Computed values

a Ge dangling bond (backed by two Ge and one O) with P in place of the Ge near the interface of GeO2 on Ge(001), 0.8 Å into the Ge from interface 1
functional: HSE
remark: one site in one model; this method missed its lab check
isotropic P-31 hyperfine coupling of the atom with the most spin (charge state +1): 583.4 MHz